At the r²SCAN level, an H atom (of a hydroxyl; nearest O at 0.988 and 1.87 Å; its O has Ga at 1.90 Å (which has 4 O), In at 2.25 Å (6 O)) at interstitial H (charge -1; as a hydroxyl; nearest metals Ga at 2.4 Å, In at 2.6 Å, Ga at 2.7 Å, Zn at 2.8 Å and In at 3.3 Å) in glassy InGaZnO₄ (remark: such values missed their lab check, which had only other elements; a learned potential made the glass; it may ionize in a larger cell; metals trap two of the electrons, and in HSE06 such forms are almost never as stable as charge +1) shows a ²H quadrupolar coupling constant (C_Q) of 0.230 MHz and an EFG tensor asymmetry of 0.08.